Computed values

Formula, Symmetry, Functional, Bulk modulus K [GPa]
Ti₆Mn₆Fe₃Ga₂Si, P3̄m1, r2SCAN, 111
CoGeS₃, Cc, r2SCAN, 36
HfCr4C5, P63/mmc, r2SCAN, 316
La₃Cu₂O₇, Cmcm, r2SCAN+U, 147
Ti₂MnCu, Fm3̄m, r2SCAN, 172
Hg₄Se₃IF, P4̄3m, r2SCAN+rVV10, 44
LiMnSBr, Pmn21, r2SCAN+U+rVV10, 37
Ti2MoGa, Fm-3m, r2SCAN, 163
ZnSiSb₂, R3m, r2SCAN+D4, 54
strontium metaphosphate, P2₁, r2SCAN+rVV10, 53
ScCoPt₂, I4/mmm, r2SCAN, 180
AlVO₃, R3̄, r2SCAN+U, 239
Ti3Mn3GeSi2, P-6, r2SCAN, 121
MgMo2O7, R-3, r2SCAN, 15
ScB₂C₂, Pbam, r2SCAN, 200
SiAs₄O₁₂, P2₁/c, r2SCAN, 71